Na2CaCu2Ge2Se6 [C2, No. 5] by r2SCAN+rVV10 → magnetization M 0.00 μB per atom